First-principles data

Task: estimate the scalar-relativistic MP2 result for an isolated pair of neutral Tc and Pt atoms (lowest electronic state found, head-on collision, by centre-of-mass energy) (remark: not checked against measurements; lacks spin-orbit coupling, which matters here; less sure, as one determinant describes the pair poorly).
Answer: closest-approach distance at 100 eV 1.183 Å

Task: estimate the r2SCAN+rVV10 result for the reaction Si-H + NH3 → Si-NH2 + H2 of one molecule with one Si-H bond in a-SiCN:H with 21 at.% H (modeled as Si₄₆N₃₂C₂₆H₂₈) (at one 1.49 Å bond picked for a low transition state, with the attacked Si bonded to 1 H and 3 N, and the leaving H to 1 Si, with the molecule beside it, before it reacts) (remark: the glass is a bond-switching model).
Answer: QTAIM charge of the attacked Si center 2.97 e, Bader charge on the leaving H atom -0.67 e, Bader effective charge of the N atom originating from the molecule -1.23 e and transferred-H Bader charge 0.39 e

Task: estimate the RPBE at r2SCAN's lattice result for a nitrogen–oxygen defect pair (N_{C}–Oᵢ) in 4H-SiC (P6₃mc) (4H host, defect with charge -1 and Cs point-group symmetry) (remark: further local modes may be missing).
Answer: average distance between the defect O atom and 2 neighboring Si atoms 1.696 Å and average distance between the defect N atom and 2 neighboring Si atoms 1.779 Å

Q: What does ωB97X-D3(BJ) give for gaseous PtH(CH3)(cod) (cod: 1,5-cyclooctadiene)?
A: The μ_tot is 4.08 D.

Q: What does r²SCAN give for GaN (wurtzite), Be content 8.33% and Si content 8.33% of cation sites (fully relaxed, single Ga₄₀Be₄Si₄N₄₈ SQS, single domain) (remark: not checked against measurements)?
A: The elastic stiffness constant C11 is 372 GPa, the elastic stiffness constant C12 is 131 GPa, the elastic stiffness constant C13 is 94 GPa, the elastic stiffness constant C33 is 398 GPa and the elastic stiffness constant C44 is 102 GPa.

Task: estimate the transition-state theory on optB88-vdW//r2SCAN+rVV10 (no better than guessing on published processes) result for the initial uptake of bis(ethylcyclopentadienyl)ruthenium after the inhibitor bis(dimethylamino)dimethylsilane (100 Pa; a layer with a one-molecule gap in each cell wherever it stays, which leaves Co(0001) and SiOCH with none) on pristine Co(0001) against a methylated amorphous SiO₂ model of SiOCH bearing 2.8 Si-CH₃ and 1.4 OH groups per nm² (10 Pa precursor partial pressure) (remark: r2SCAN+rVV10 missed its lab check on sticking probabilities; first steps on ideal surfaces, not a film's selectivity; one patch of a glass that a learned potential made; the limits are for a further step that takes 1 s or no time; the slab may have a lower form; this approach missed its lab check on selectivity; uptake on Co(0001) may be too high; uptake on SiOCH may be too high).
Answer: lower bound on the base-10 logarithm of the uptake rate on Co(0001) relative to SiOCH at 150 °C 14.3 and upper limit of the common logarithm of the uptake rate on Co(0001) divided by that on SiOCH, 150 °C 18.0

Q: What does RPBE//rev-vdW-DF2 give for SiH3SiH2 adsorbed on Mo(110) precovered with 8.9 Cl per nm² (1.12 nm² cell) (remark: the same calculation in rev-vdW-DF2 missed its lab check on clean surfaces; an adsorbed state may be short-lived)?
A: The E_f (vs. SiH₄(g), H₂(g)) is 1.07 eV and the shift in adsorption energy vs. the clean surface (positive if weaker) is 2.67 eV.

Task: estimate the HSE result for an N vacancy near the interface of a Si₃N₄ layer on the polar faces of GaN (3.3-Å depth in GaN relative to interface 2, (0001̄) (N-polar) GaN face adjoining Si₃N₄, bonded to 4 Ga atoms) (remark: one site in one model; this method missed its lab check).
Answer: E(+3/+1) − E_V, with E_V of GaN 0.66 eV, CTL (+3/+1) depth below the GaN CBM 2.55 eV, defect level (+3/+1) above E_V of a-Si₃N₄ 0.39 eV, separation between the amorphous Si₃N₄ conduction-band edge and the +3/+1 trap level, E_C − E_t 4.05 eV, E(+1/0) − E_V, with E_V of GaN 2.91 eV and CTL (+1/0) depth below the GaN CBM 0.30 eV

Task: estimate the HSE06 on r2SCAN geometries result for an O atom (bonded to 3 In and 1 Zn; 2.80 Å from the defect) at interstitial H (charge -1; as H on metal; nearest metals In at 1.8 Å, Zn at 2.0 Å, Zn at 2.5 Å, Ga at 3.2 Å and Zn at 3.2 Å) in a-InGaZnO₄ (cooling rate 270 K/ps) (remark: such values missed their lab check; a learned potential made the glass; usually not the lowest form at this charge; includes a lasting rearrangement of the glass).
Answer: C_Q (e²qQ/h) of ¹⁷O -1.91 MHz

Q: What does HSE give for Si migration by the vacancy mechanism in theta-Al2O3 (C2/m) (path: the lowest for long-range travel along one line, on Al's site, paired with a vacancy of Al, charge -2) (remark: not checked against measurements)?
A: The diffusion energy barrier is 3.53 eV.

Q: What does r2SCAN + Landauer transport give for interstitial B at the Σ5 (210)[001] symmetric tilt grain boundary in CsCl-type NiAl (2.73 solute atoms per nm²) (remark: this method missed its lab check on pure metals' clean boundaries; may not be converged)?
A: The excess specific resistance relative to the clean boundary is 0.078 fΩ m², the specific resistance is 0.895 fΩ m², the mean reflection coefficient for electrons is 47.7 % and the ballistic Landauer conductance per unit area is 0.5327 ×10¹⁵ S/m².

Task: estimate the BEEF-vdW on rev-vdW-DF2 geometries result for an ordered monolayer of the sulfonic acid C10H5F17O3S (R-SO3H → RSO3* + H*, R = 1H,1H,2H,2H-perfluorodecyl, H* on a surface anion) on bare Cu2O(111) (remark: not checked against measurements; a non-stoichiometric surface may be more stable; a small difference, which magnifies errors; at one density or more, includes a rearrangement of the surface).
Answer: energy change per molecule added on taking the packing density from 1.61 to 2.15 per nm² (negative if energy is released) -2.6 eV and energy change per molecule added on taking the packing density from 2.15 to 3.23 per nm² (negative if energy is released) -3.6 eV

Q: What does GGA-PBEsol give for randomly distributed Si_Ir substitutional defects in Ir (Fm3̄m) (defect-to-lattice-site ratio 12.0:100)?
A: The smallest nearest-neighbour separation between silicon atoms is 2.71 Å, the smallest separation between any silicon atom and its nearest iridium neighbour is 2.40 Å and the smallest nearest-neighbour separation between iridium atoms is 2.58 Å.

Task: estimate the HSE result for O vacancy with added H near the amorphous Al₂O₃/amorphous InGa₃Zn₂O₈ interface (in the amorphous InGa₃Zn₂O₈, 2.6 Å away from interface 1) (remark: one site in one model; includes a wider rearrangement of the stack; a lower structure may be missing; the passivant doesn't stay bonded at the defect; not checked against measurements).
Answer: E_bind (> 0 if bound) relative to interstitial H 5.5 Å into amorphous InGa₃Zn₂O₈, E_F at VBM (a-InGa₃Zn₂O₈) -0.42 eV and E_B, positive when bound, relative to interstitial H 5.5 Å deep in amorphous InGa₃Zn₂O₈, E_F at the centre of the amorphous InGa₃Zn₂O₈ gap -0.42 eV

Task: estimate the r²SCAN result for the Σ59 (553)[1-10] symmetric tilt grain boundary in rock-salt MgO (remark: not checked against measurements).
Answer: work of separation per unit area 2.99 J m-2

Q: What does CCSD(T)//ωB97X-D3(BJ) give for the gas-phase dissociative electron attachment e⁻ + GaMe2(nPr) → GaMe2⁻ + nPr (remark: not checked against measurements)?
A: The thermodynamic threshold energy at 0 K is 2.08 eV.

Q: What does r2SCAN+rVV10 give for the reaction Si-CH3 + H2O → Si-OH + CH4 of one molecule with one Si-CH3 bond in OSG (SiCOH) with one methyl group per three Si atoms (modeled as Si₃₀C₁₀O₅₅H₃₀) (pristine host without the molecule, one typical scissile bond (1.83 Å), target Si bearing 3 O and 1 C, leaving-group C attached to 3 H and 1 Si at 110°, 111° and 111° to the scissile bond) (remark: the glass is a bond-switching model)?
A: The QTAIM charge of the attacked Si center is 3.15 e and the Bader charge on the leaving C atom is -0.80 e.

Q: What does PBE0-D3(BJ)/SMD//B3LYP-D4 give for the aqueous cleavage of the As-O bond of As(OH)2-OAs(OH)2 (a cluster model of the native oxide of a III-V compound of As) by HF with H3O⁺ (extra explicit H2O: 3, etchant: 1 mol/L, preassociated, pathway: direct, no adduct) (remark: this method missed its lab check)?
A: The free energy of activation ΔG_act (25 °C, max. rise from reactants or any prior minimum) is 53.4 kJ mol⁻¹ and the decadic logarithm of the Eyring–Polanyi rate per bond in s⁻¹ at 25 °C with the pre-formed etchant complex at 1 mol dm⁻³ is 3.4.

Task: estimate the rev-vdW-DF2//r2SCAN+rVV10 result for the reaction N-H* + Ru(EtCp)2 → N-Ru(EtCp)* + EtCpH (Ru(EtCp)2 = bis(ethylcyclopentadienyl)ruthenium) at a full inhibitor layer of acetic acid (bound by AcOH + NH2* → C2H3O2* + NH3; 4.3 per nm²), less one molecule per cell, on a-Si₃N₄ with 4.3 NH₂/nm² and 4.3 NH/nm² (lateral cell area: 1.16 nm²) (remark: not checked against measurements; a spectator ligand has slipped on or left its metal; an unconfirmed saddle; its edge-sharing tetrahedra may be unusually reactive; one patch of a glass that a learned potential made; the slab has a lower form).
Answer: transition-state energy relative to the separated reactants 2.26 eV, ΔE‡ (from the adsorbed state) 3.07 eV and shift of the transition-state energy by the inhibitor, inhibited less uninhibited surface, each at its best site 0.64 eV

Task: estimate the LC-ωPBE-D3(BJ)/SMD//B3LYP-D4 result for the aqueous oxidation of the Si-Si bond of Si(SiH3)2(OH)-SiH3 (a cluster model of silicon) by peracetic acid with HF (3 further explicit waters, etchant at 1 mol/L, its parts already together, an alternative to the lowest path found, one-step oxidation) (remark: this method missed its lab check).
Answer: free energy of activation ΔG_act (25 °C, max. rise from reactants or any prior minimum) 108.1 kJ mol⁻¹

Q: What does transition-state theory with Eckart tunneling on PW6B95-D3(BJ)//ωB97X-D3(BJ) give for the gas-phase silylation Nb((CH3)3CN)(N(CH3)2)3 + SiH4 → Nb((CH3)3CN)(N(CH3)2)2(SiH3) + HN(CH3)2 (remark: not checked against measurements)?
A: The log10 k_HPL at 100 °C (k in cm³/molecule/s) is -28.8, the log10 k_HPL at 200 °C (k in cm³/molecule/s) is -25.3, the log10 k_HPL at 300 °C (k in cm³/molecule/s) is -22.9 and the log10 k_HPL at 400 °C (k in cm³/molecule/s) is -21.3.

Q: What does HSE give for substitutional cobalt on the hafnium site (CoHf) in monoclinic HfO₂ (P2₁/c) (charge +1, spin 1, about C1 symmetry, nucleus: O with 1 Co at 1.97 Å and 2 Hf at 2.36 to 2.37 Å, 1.97 Å from the atom with the most spin) (remark: a lower, rearranged state exists; the ground state is unsure)?
A: The principal component of A(¹⁷O) with the smallest absolute value is 36.1 MHz, the ¹⁷O principal hyperfine coupling constant (middle by magnitude) is 37.3 MHz, the principal component of A(¹⁷O) with the largest absolute value is -160 MHz and the core contribution to the ¹⁷O Fermi contact term is 55.7 MHz.

Q: What does GGA-PBEsol give for N at the Σ7 (21-30)[0001] symmetric tilt grain boundary in hcp Ru (one solute atom per 0.61 nm²) (remark: only its sign in r2SCAN was checked against measurements; a lower, rearranged form isn't counted; the host has moments that may be an artifact)?
A: The effect of solute on work of separation, per solute atom, Rice-Wang (positive = cohesion-enhancing, negative = embrittling), without solute rearrangement to other surface sites is -0.50 eV.

Task: estimate the r²SCAN result for titanium-doped HfO₂ in the polar Pca2_1 phase, Ti on 6.25% of cation sites (unstressed, a single quasi-random Hf₃₀Ti₂O₆₄ supercell, uniform P reversal in which polar and spacer layers trade places) (remark: not checked against measurements).
Answer: energy barrier for polarization reversal 43.5 meV per formula unit, E_reversed − E_initial (dopants fixed in place) 0.0 meV per formula unit and half the switched polarization along c 51.3 μC cm⁻²